Calculations on aqueous-phase Si–N bond cleavage by H2O, aided by ethylenediamine, in the SiN_x model cluster Si(NH₂)₂F-NHSiH₃ (3 further explicit waters, etchant at 1 mol/L, associative path) with r²SCAN-D4/SMD//B3LYP-D4 (remark: this method missed its lab check; the change with temperature is unreliable; probably overstates the barrier, as another protonated group would leave first; ωB97M-V's Si-N barriers are far below those from measured etch rates) yield a base-10 logarithm of the per-bond Eyring rate in s⁻¹ at 80 °C and an etchant concentration of 1 mol L⁻¹ of 4.8.
With PBE0-D3(BJ)/SMD//B3LYP-D4, we obtain for the aqueous cleavage of the Si-O bond of Si(OSiH3)2F-OSiH3 (a cluster model of SiO2) by H2SO4 (3 further explicit waters, etchant at 1 mol/L, its parts already together, associative path) (remark: this method missed its lab check; the change with temperature is unreliable) a log₁₀(k_TST/s⁻¹) per bond (80 °C, [preassociated etchant] = 1 M) of -0.5 and a log₁₀(k_TST/s⁻¹) per bond (160 °C, [preassociated etchant] = 1 M) of 0.0.
Calculations on the Si(OH)₂F-H + H₂O₂ reaction (Si–H oxidation, aqueous) (3 further explicit waters, etchant at 1 mol/L, multistep oxidation) with DLPNO-CCSD(T)/CBS//B3LYP-D4 plus ωB97M-V/SMD solvation (remark: this method missed its lab check; the change with temperature is unreliable) yield a base-10 logarithm of the per-bond Eyring rate in s⁻¹ at 80 °C and an etchant concentration of 1 mol L⁻¹ of -4.7.
With PBE0-D3(BJ)/SMD//B3LYP-D4, we obtain for the aqueous cleavage of the In-O bond of In(OH)2(H2O)-OSi(OH)3 (a cluster model of a silicate of In) by water (3 further explicit waters, in pure water, hydrolysis) (remark: this method missed its lab check; the change with temperature is unreliable; the metal has fewer neighbors than in many solids, so may react far more easily than its film; the metal may hold too few waters; ωB97M-V's barriers on metals are below measured ones; forms with a further bridge, which can be much lower, were left out) a decadic logarithm of the Eyring–Polanyi rate per bond in s⁻¹ at 80 °C in neat water of 8.1 and a decadic logarithm of the Eyring–Polanyi rate per bond in s⁻¹ at 160 °C in neat water of 8.9.
With ωB97M-V/C-PCM//B3LYP-D4, we obtain for the attack of OH⁻ on Si(OH)₃-CH(SiH₃)₂ (a cluster representing SiC or SiCO) with Si–C cleavage in water (3 further explicit waters, etchant at 1 mol/L, associative path) (remark: this method missed its lab check; the change with temperature is unreliable) a base-10 logarithm of the per-bond Eyring rate in s⁻¹ at 80 °C and an etchant concentration of 1 mol L⁻¹ of 2.3.
Calculations on the aqueous oxidation of the Ge-H bond of GeH(GeH3)F-H (a cluster model of germanium) by HO2⁻ (3 further explicit waters, etchant at 1 mol/L, multistep oxidation) with PBE0-D3(BJ)/SMD//B3LYP-D4 (remark: this method missed its lab check; the change with temperature is unreliable; ωB97M-V's barriers for Ge and SiGe are far above those from measured etch rates) yield a base-10 logarithm of the per-bond Eyring rate in s⁻¹ at 80 °C and an etchant concentration of 1 mol L⁻¹ of -2.3.
With LC-ωPBE-D3(BJ)/SMD//B3LYP-D4, we obtain for aqueous Si-N scission of Si(NH₂)₂F-NHSiH₃ (SiN cluster model) by 2 HF (3 further explicit waters, etchant at 1 mol/L, its parts already together, associative path) (remark: this method missed its lab check; the change with temperature is unreliable; probably overstates the barrier, as another protonated group would leave first; ωB97M-V's Si-N barriers are far below those from measured etch rates) a log₁₀(k_TST/s⁻¹) per bond (80 °C, [preassociated etchant] = 1 M) of 4.3.
Calculations on the aqueous cleavage of the Si-Si bond of Si(SiH3)F2-SiH3 (a cluster model of silicon) by water (helped by HF) (3 further explicit waters, etchant at 1 mol/L, associative path) with LC-ωPBE-D3(BJ)/SMD//B3LYP-D4 (remark: this method missed its lab check; the change with temperature is unreliable) yield a base-10 logarithm of the per-bond Eyring rate in s⁻¹ at 80 °C and an etchant concentration of 1 mol L⁻¹ of -5.0.
With ωB97M-V/C-PCM//B3LYP-D4, we obtain for hydrolytic Si–O cleavage facilitated by aqueous ethylenediamine in a Si(OH)₃-OSiH₃ cluster representing SiO₂ (3 further explicit waters, etchant at 1 mol/L, associative path) (remark: this method missed its lab check; the change with temperature is unreliable) a base-10 logarithm of the per-bond Eyring rate in s⁻¹ at 80 °C and an etchant concentration of 1 mol L⁻¹ of 3.2.
With LC-ωPBE-D3(BJ)/SMD//B3LYP-D4, we obtain for OH⁻-mediated Ge–Sn bond scission in the GeSn model cluster GeF₃-SnH₃ in water (3 further explicit waters, etchant at 1 mol/L, associative path) (remark: this method missed its lab check; the change with temperature is unreliable) a base-10 logarithm of the per-bond Eyring rate in s⁻¹ at 80 °C and an etchant concentration of 1 mol L⁻¹ of -4.9.
With r²SCAN-D4/SMD//B3LYP-D4, we obtain for Si-H scission by HF (aq., Si(SiH₃)₃-H cluster for Si) (3 further explicit waters, etchant at 1 mol/L, direct path with no adduct) (remark: this method missed its lab check; the change with temperature is unreliable) a base-10 logarithm of the per-bond Eyring rate in s⁻¹ at 80 °C and an etchant concentration of 1 mol L⁻¹ of -2.9.
With LC-ωPBE-D3(BJ)/SMD//B3LYP-D4, we obtain for the aqueous cleavage of the Si-C bond of Si(CH2SiH3)(OH)2-CH2SiH3 (a cluster model of SiC or SiCO) by F⁻ (3 further explicit waters, etchant at 1 mol/L, associative path) (remark: this method missed its lab check; the change with temperature is unreliable) a base-10 logarithm of the per-bond Eyring rate in s⁻¹ at 80 °C and an etchant concentration of 1 mol L⁻¹ of -12.8.
Calculations on aqueous Ga-O scission with H₂SO₄ as the etching species (Ga(OH)₂(H₂O)-OGa(OH)₂(H₂O) cluster for Ga₂O₃) (3 further explicit waters, etchant at 1 mol/L, its parts already together, a path on which the metal first binds the new group) with r²SCAN-D4/SMD//B3LYP-D4 (remark: this method missed its lab check; the change with temperature is unreliable; the metal has fewer neighbors than in many solids, so may react far more easily than its film; the metal may hold too few waters; ωB97M-V's barriers on metals are below measured ones; forms with a further bridge, which can be much lower, were left out) yield a log₁₀(k_TST/s⁻¹) per bond (80 °C, [preassociated etchant] = 1 M) of 4.2 and a log₁₀(k_TST/s⁻¹) per bond (160 °C, [preassociated etchant] = 1 M) of 5.8.
With LC-ωPBE-D3(BJ)/SMD//B3LYP-D4, we obtain for acidic B–N hydrolysis (cluster: B(OH)₂-NHSiH₃, model for: SiBN, etchant: aq. H₃O⁺) (3 further explicit waters, etchant at 1 mol/L, associative path) (remark: this method missed its lab check; the change with temperature is unreliable) a base-10 logarithm of the per-bond Eyring rate in s⁻¹ at 80 °C and an etchant concentration of 1 mol L⁻¹ of 3.2 and a base-10 logarithm of the per-bond Eyring rate in s⁻¹ at 160 °C and an etchant concentration of 1 mol L⁻¹ of 3.4.
Calculations on the reaction Si(SiH₃)(OH)₂-SiH₃ + HCl (Si-Si cleavage, aqueous, Si cluster model) (3 further explicit waters, etchant at 1 mol/L, its parts already together, direct path with no adduct) with LC-ωPBE-D3(BJ)/SMD//B3LYP-D4 (remark: this method missed its lab check; the change with temperature is unreliable) yield a log₁₀(k_TST/s⁻¹) per bond (80 °C, [preassociated etchant] = 1 M) of -6.1.
With r²SCAN-D4/SMD//B3LYP-D4, we obtain for the aqueous cleavage of the Si-O bond of Si(OH)2-O in the ring Si(OH)2O(Si(OH)2O)2 (a cluster model of strained SiO2) by H3PO4 (3 further explicit waters, etchant at 1 mol/L, associative path) (remark: this method missed its lab check; the change with temperature is unreliable) a base-10 logarithm of the per-bond Eyring rate in s⁻¹ at 80 °C and an etchant concentration of 1 mol L⁻¹ of 1.4 and a base-10 logarithm of the per-bond Eyring rate in s⁻¹ at 160 °C and an etchant concentration of 1 mol L⁻¹ of 1.2.